With r²SCAN, we obtain for the point defect V_Al^{0} (11-fold site) in orthorhombic FeCo2Al8 (No. 71) (33-atom cell) (remark: not the ground state) an average outward displacement of the defect's nearest neighbors of -0.149 Å and a largest displacement of a host atom of 1.240 Å.
With HSE06, we obtain for a (0 0 1) slab of tetragonal lanthanum orthovanadate (No. 88) (14.8 Å film) a CBM depth below vacuum of 3.20 eV.
Calculations on the point defect V_H^{0} (site 1 of 4) in monoclinic ZnN2H4Te (No. 4) (32-atom cell) with r²SCAN+D3(BJ)-ATM (remark: doubtful: the result may have an error that comes from the set-up or the analysis) yield a highest spin magnetic moment among all atomic sites of 0.233 μ_B.
Calculations on a (1 0 0) slab of orthorhombic BaGa2Si2 (No. 63) (6.4 Å film) with LDA yield a N(E) within ~0.2 eV of E_F of 0.520 states/eV per atom.